DFT results

[r2SCAN meta-GGA] Al-site P at the [1-10] symmetric tilt Σ3 (112) grain boundary in CsCl-type IrAl, substituting on the most open Al site, one solute atom per 0.88 nm² (remark: not checked against measurements): segregation energy from substitutional solution in the IrAl bulk (negative when the solute is bound) = -0.49 eV